DFT results

compound & symmetry & case & theory & remark & quadrupolar coupling constant CQ of ¹¹⁵In [MHz] & N↑ − N↓ in the atom's Voronoi cell [electrons] \\
\hline
bixbyite indium sesquioxide & Ia-3, #206 & point defect Cd_In, charge +1, spin 1, on the In site with 6 O at a mean 2.19 Å, about C2 symmetry, nucleus: In with 6 O at 2.15 to 2.27 Å, 2.27 Å from the atom with the most spin, mean of 2 alike & DD-PBE0 on HSE06 geometries & a lower, rearranged state exists & 168 & -0.005 \\